1. MnCo (space group Pm-3m): r2SCAN elastic Debye temperature 544.2 K
2. rhombohedral PbSi<sub>5</sub>N<sub>8</sub> (space group R-3m): PBEsol elastic Debye temperature 887.4 K
3. orthorhombic hafnium niobium nitride Hf<sub>3</sub>NbN<sub>4</sub> (space group Cmmm): PBEsol elastic Debye temperature 541.8 K
4. AlGa2Sb3 (space group P3m1): r2SCAN elastic Debye temperature 276.5 K
5. monoclinic GaAl<sub>5</sub>P<sub>3</sub>As<sub>3</sub> (space group Cm): GFN1-xTB (tight binding) elastic Debye temperature 376.9 K
6. rhombohedral scandium gallium aluminum oxide ScGaAl<sub>2</sub>O<sub>6</sub> (space group R3), R3-type order, 50% pairs of dissimilar atoms: SevenNet-l3i5 (machine-learned potential) elastic Debye temperature 722.1 K
7. tetragonal thallium gallium fluoride TlGaF<sub>4</sub> (space group I-4m2): r2SCAN elastic Debye temperature 172.8 K
8. orthorhombic strontium bismuth niobium oxide Sr<sub>2</sub>BiNbO<sub>6</sub> (space group Amm2): PBE elastic Debye temperature 208.2 K
9. B2 RuSc: PBEsol elastic Debye temperature 366.0 K
10. Mg2GeSiO6 (space group R3): PBE elastic Debye temperature 766.5 K
11. trigonal gallium aluminum nitride GaAlN<sub>2</sub> (space group P3m1): PBEsol elastic Debye temperature 727.7 K
12. tetragonal RbMgBi intermetallic (space group P4/nmm), at the lattice parameters of KMgBi: r2SCAN elastic Debye temperature 162.8 K